Calculated properties

unsupported 8-cation-layer Hf0.5Zr0.5O2 (112) slab cleaved from the tetragonal P42/nmc phase, indexed on a 3.6 × 3.6 × 5.2 Å cell, Hf and Zr in alternate planes, 2×1 cell, bare by r2SCAN+rVV10 (remark: not checked against measurements; it may have no barrier to the lower form; only metastable) -> effective coordination number (ECN) in cation layer 1 from the surface, top and bottom averaged 5.3, effective coordination number (ECN) in cation layer 2 from the surface, top and bottom averaged 6.1, effective coordination number (ECN) in cation layer 3 from the surface, top and bottom averaged 7.05, effective coordination number (ECN) in cation layer 4 from the surface, top and bottom averaged 6.6
gas-phase reaction Te(iPr)2 + NH3 → Te(iPr)(NH2) + C3H8 by PBE0-D3(BJ) -> size of the imaginary frequency along the reaction coordinate at the transition state 1387 cm⁻¹, N···H separation in the TS structure for the bond undergoing scission 1.184 angstrom, Te···C separation in the TS structure for the bond undergoing scission 2.744 angstrom, C···H separation in the TS structure for the nascent bond 1.565 angstrom, Te···N separation in the TS structure for the nascent bond 2.164 angstrom
Si–O bond cleavage in Si(OH)3-OSiF3 (a cluster model of SiO2) by H3PO4 in aqueous solution, 3 further explicit waters, etchant at 1 mol/L, associative path by LC-ωPBE-D3(BJ)/SMD//B3LYP-D4 (remark: this method missed its lab check) -> Gibbs free energy of activation ΔG‡ at 25 °C for the greatest climb from the reactants or any previously reached minimum 69.1 kJ mol⁻¹, log10 of the Eyring rate constant per bond (s⁻¹) at 25 °C and 1 M etchant 0.7
gaseous TeH(OMe)⁻, doublet, anion of: hydrido(methoxo)tellurium by ωB97X-D3(BJ) -> zero-point vibrational energy (ZPVE) 1.232 eV, lowest harmonic vibrational wavenumber 122 cm⁻¹, largest harmonic wavenumber 2910 cm⁻¹
N on O's site in amorphous InGaZnO4 (cooled at 270 K/ps), at an O site originally bonded to Ga at 1.84 Å, Zn at 2.05 Å, In at 2.14 Å, Zn at 2.18 Å by HSE06 (relaxed in HSE06) (remark: a learned potential made the glass; not checked against measurements, and a related check on crystals missed; one site in one model) -> effective correlation energy U 0.21 eV
reaction Ti(C2H5)CpCl2* + H* → TiCpCl2* + C2H6* on Al-terminated Al3Ti(110) by r2SCAN+rVV10//rev-vdW-DF2 (remark: this method puts whole depositions too far uphill; a bond is so stretched that an adsorbate may be little more than its pieces; may include the slab's own magnetism) -> ΔE_rxn (species adsorbed separately) -1.39 eV
unsupported 6-cation-layer ZrO2 (100) slab cleaved from the monoclinic P21/c phase, in-plane lattice relaxed, with areas as cut, bare by HSE06 on r2SCAN+rVV10 geometries (remark: not checked against measurements) -> surface formation energy (mean of both faces) 1.62 J m⁻², energy with respect to the bulk monoclinic (P21/c) phase 465.5 meV per cation, absolute vacuum-level difference between the two surfaces 0.00 eV
adsorbed cyclo-C(CC)CCHCCHCH on the (10-11) surface of ruthenium by r2SCAN+rVV10//rev-vdW-DF2 (remark: the same calculation in rev-vdW-DF2 missed its lab check) -> formation energy w.r.t. CH4(g) + H2(g) 9.02 eV
solid Ga2(C4H10N2O2)(iPr)4 (C4H10N2O2 has SMILES CN([O-])CCN(C)[O-]), molecular crystal, space group P-1, 2 formula units per primitive cell by rev-vdW-DF2 -> ρ 1.360 g/cc
surface dissociation step H2(ad) → 2 H(ad) on rhodium(111) by harmonic transition-state theory on optB88-vdW//rev-vdW-DF2 (remark: the same calculation in rev-vdW-DF2 missed its lab check on barriers; it probably has a faster way to split) -> log10 of the reverse reaction rate per site in s⁻¹ at unit coverages and 300 °C 9.3, log10 of the probability of reaction per surface impingement from the gas at 300 °C 0.0
wurtzite AlN with Y on 33.3% of the cation sites, (0001) film at +2% biaxial strain, one quasi-random Al32Y16N48 cell by LDA (remark: not checked against measurements) -> open-circuit LA velocity along c, v_L^D 7.79 km/s
α-Zr (P63/mmc), r2SCAN structure by LAK + Boltzmann transport with a constant mean free path (remark: not checked against measurements) -> orbital MR (B ⊥ I, Bλ = 100 T nm, three-axis average) 0.44 %, orbital MR (B ⊥ I, Bλ = 1000 T nm, three-axis average) 23 %, orbital LMR at B × MFP = 100 T nm (mean of three axes) 0.14 %, orbital LMR at B × MFP = 1000 T nm (mean of three axes) 3.9 %
short-circuited Mo(110)/Hf0.5Zr0.5O2(001)/Mo(110) capacitor with a polar Pca2_1 film, 8 cation planes thick, ordered alloy, bcc Mo strained to fit the film, abrupt single-domain model, polarization counted from cubic fluorite, polarized from bottom to top, with one O vacancy between cation planes 5 and 6 from the bottom, on a site that is threefold in the bulk, one per 79 Å², neutral cell by RPBE on r2SCAN+rVV10 geometries (remark: not checked against measurements; the defect is spread over several sites) -> defect formation energy of the vacancy (chemical potential from O2 at 0 K, no correction applied) 5.53 eV
bare W(110) surface, adsorbed product of the step W(CO)6 → W(CO)5* + CO*, coverage 0.88 per nm² by r2SCAN on r2SCAN+rVV10 geometries (remark: the product may have lower forms) -> work function after adsorption 5.22 eV
non-crystalline Al2O3 with 7.2 surface OH groups per square nanometer, reaction O-H* + Ru(C6H6)(chd) → O-Ru(chd)(C6H6·H)* (Ru(C6H6)(chd) = (benzene)(1,3-cyclohexadiene)ruthenium), 1.11 nm² cell, gas at 10 Pa by transition-state theory on r2SCAN+rVV10 (remark: this method missed its lab check on sticking probabilities; a lower path may exist; includes a surface proton's move; one patch of a glass that a learned potential made; the slab has a lower form; with estimated vibrations) -> base-10 logarithm of the Arrhenius A factor for reaction from the adsorbed precursor state in s⁻¹ at 250 °C 11.2, log10 of the forward rate constant from the adsorbed state (s⁻¹) at 250 °C -7.3
third transition state in the aqueous cleavage of the Si-O bond of SiF3-OSiH3 (a cluster model of SiO2) by water (helped by H2SO4), 3 further explicit waters, etchant at 1 mol/L, its parts already together, associative path; at this point: H transfer by B3LYP-D4/C-PCM -> silicon–oxygen separation along the bond to the leaving group 1.824 angstrom, imaginary frequency (absolute value) 410 cm⁻¹
a-In–Ga–Zn–O with cation ratio In:Ga:Zn = 1:4:1, In atom (neighbours O at 2.01, 2.04, 2.16, 2.17 and 2.38 Å; nearest metal Ga at 3.00 Å; 2.17 Å from the defect) at an O vacancy (charge +1; the missing O was bonded to 1 In and 2 Ga; nearest metals Ga at 1.8 Å, Ga at 1.9 Å, In at 2.2 Å, Ga at 3.0 Å and Ga at 3.2 Å) by HSE06 on r2SCAN geometries (remark: not checked against measurements; a learned potential made the glass; this method's Ga and In couplings were 30 to 70% too small in two measured radicals; the isotropic part lacks core polarization; this form is never the stable one in HSE06) -> Fermi contact term for ¹¹⁵In 162 MHz, weakest principal hyperfine coupling to the indium-115 nucleus 153 MHz, ¹¹⁵In hyperfine coupling tensor principal component (intermediate in magnitude) 153 MHz, largest-magnitude principal value of the ¹¹⁵In hyperfine tensor 181 MHz
transition state of nitrogen in-diffusion at the (110) surface of molybdenum, the most weakly bound atom of an adsorbed layer of 5.3 N atoms/nm² (3 per cell), with the others left on the surface, between its most stable site up to 2.15 Å deep and that 2.15 to 4.3 Å deep by rev-vdW-DF2 -> largest N-induced displacement of a host atom (all N atoms in the cell combined) 0.42 angstrom, energy cost of the host-lattice distortion caused by all N atoms in the cell together 2.24 eV
gaseous LaCl2(OtBu) by PBE0-D3(BJ) -> La-Cl internuclear separation (center-ligand) 2.615 angstrom, La-O internuclear separation (center-ligand) 2.069 angstrom, IAO net atomic charge on the central lanthanum atom 1.21 e, q_Bader(La), central atom 2.12 e
HfCp(NMe2)3 adsorbed on bare monoclinic HfO2(-111), coverage 0.76 per nm², intact by r2SCAN+rVV10 -> energy cost of deforming the surface to its adsorbed geometry 1.52 eV, adsorbate deformation energy 3.13 eV, interaction term of the adsorption energy, with adsorbate and surface in their deformed geometries -7.69 eV, nonlocal dispersion component of E_ads -1.25 eV
non-crystalline SiO2 carrying 4.1 OH per nm² of surface, O atom (in C8H20HfO4; bonded to C and Hf; one of 3 alike) of reacted Hf(OEt)4 (split into C6H15HfO3 (on O) and C2H5O (on Si)), coverage 0.34 per nm² by HSE06 ΔSCF on r2SCAN+rVV10 geometries (remark: its lab check passed, but had no case like this; one small patch, and a learned potential made the glass; the surface is metastable, as it has a lower form; other products may be lower) -> oxygen 1s ionisation energy referred to the adsorbate-free surface's vacuum level after calibration against a single measured line 536.25 eV, O 1s core-level shift with respect to the substrate line -1.92 eV
AlMe3 adsorbed on GaAs(100)-(2×2), ending in As-S pairs, coverage 0.78 per nm², intact by HSE06-D3//r2SCAN+rVV10 (remark: not checked against measurements; at best metastable, as a reacted form is lower in r2SCAN+rVV10) -> E_ads (vs. ½ Al2Me6) -0.60 eV
wurtzite AlN, 180° DW, (11-20) wall plane, V_Al at the wall, the armchair inversion boundary, charge -3, one defect per 107 Å² of wall, wall moving held flat by r2SCAN on r2SCAN+rVV10 geometries (remark: not checked against measurements; uncorrected for its images' field, which can attract the wall) -> E_b (wall step through the defect, easier direction) 1.278 eV, barrier to the wall stepping through the defect in the less favourable direction 1.278 eV, overall energy barrier for the domain wall to pass the defect, easier direction 2.450 eV, overall DW propagation barrier across the defect site (harder direction) 2.451 eV
wurtzite AlN with Zn on 8.33% of the cation sites and Ti on 8.33% of the cation sites, (0001) film at -1% biaxial strain, one quasi-random Al40Zn4Ti4N48 cell by PBEsol (remark: not checked against measurements) -> lattice constant a 3.113 angstrom, lattice constant c 5.030 angstrom
gas-phase reaction Zr(NH2)(OMe)3 → Zr(NH2)(OMe)2 + OMe by a collision-limit estimate on ωB97M-V//PBE0-D3(BJ) (remark: not checked against measurements) -> maximum possible log10 k∞ at 200 °C, k∞ in s⁻¹ -32.1, maximum possible log10 k∞ at 300 °C, k∞ in s⁻¹ -23.1, maximum possible log10 k∞ at 400 °C, k∞ in s⁻¹ -16.8
H interstitial in amorphous In-Ga-Zn-O (In:Ga:Zn = 4:2:3), 168-atom sample no. 2, Fermi level at the conduction band minimum, against ½H2 by DD-PBE0 (remark: a learned potential made the glass; not checked against measurements) -> ΔE_f of the most stable configuration among the sites, q = +1 -1.05 eV, defect formation energy at the lowest-energy site (q = -1, only the hydride counted for q = -1) 0.11 eV, formation energy of a hydroxyl with two nearby trapped electrons at the most stable site in charge state -1 -0.04 eV
Co (Fm-3m), substitutional manganese by RPBE -> solute local moment 3.0 μ_B, change in total magnetic moment due to the defect 1.2 μ_B
gas-phase proton-transfer reaction ScCl3 + HI → ScCl2I + HCl by collision-limit rate theory on PW6B95-D3(BJ)//ωB97X-D3(BJ) (remark: the same calculation in ωB97M-V missed its lab check on rates; no saddle was found, and the real rate may be far lower) -> base-10 logarithm of an upper limit to the limiting high-pressure rate constant k_∞ in cm³ molecule⁻¹ s⁻¹ at 100 °C -10.6, base-10 logarithm of an upper limit to the limiting high-pressure rate constant k_∞ in cm³ molecule⁻¹ s⁻¹ at 200 °C -10.3, base-10 logarithm of an upper limit to the limiting high-pressure rate constant k_∞ in cm³ molecule⁻¹ s⁻¹ at 300 °C -10.1, base-10 logarithm of an upper limit to the limiting high-pressure rate constant k_∞ in cm³ molecule⁻¹ s⁻¹ at 400 °C -10.0
TS2 (TiF3-OTi(OH)3 + H3PO4, Ti–O cleavage, TiO2 cluster model, aq.), 3 further explicit waters, etchant at 1 mol/L, a path on which the metal first binds the new group; at this point: H transfer by ωB97M-V/SMD//B3LYP-D4 -> Ti-O Wiberg bond order (bond to the leaving group) 0.51, IAO net charge q(Ti) of the central atom 1.62 e, intrinsic atomic orbital (IAO) charge of the departing oxygen -0.79 e
atomic iridium on the Ir(111) surface precovered with oxygen at 5.8 atoms/nm², 1.03 nm² cell by r2SCAN+rVV10//rev-vdW-DF2 (remark: the same calculation in rev-vdW-DF2 missed its lab check on clean surfaces) -> formation energy against Ir(s) 1.74 eV, ΔE_ads relative to the clean surface (positive = weaker adsorption) -0.19 eV
aqueous oxidation of the Si-Si bond of Si(OSiH3)2(SiH3)-SiH3 (a cluster model of silicon under its native oxide) by peracetic acid, 3 further explicit waters, etchant at 1 mol/L, multistep oxidation by ωB97M-V/SMD//B3LYP-D4 (remark: this method missed its lab check) -> gas-phase electronic component of the free-energy barrier at 25 °C 21.9 kJ mol⁻¹, contribution of implicit solvation to the free energy of activation at 25 °C -6.7 kJ mol⁻¹, zero-point vibrational energy (ZPVE) contribution to the Gibbs energy of activation at 25 °C 7.8 kJ mol⁻¹, thermal enthalpy contribution to ΔG‡ at 25 °C -4.6 kJ mol⁻¹, entropic barrier −TΔS‡ at 25 °C 69.6 kJ mol⁻¹
lone hafnium atom on a free-standing one-layer 1T-PtSe2 membrane with two Se vacancies, one in each face and as near each other as possible by HSE06+rVV10 on r2SCAN+rVV10 geometries (remark: the same calculation in r2SCAN+rVV10 missed its lab check) -> transition-state energy for penetration relative to the free atom -7.38 eV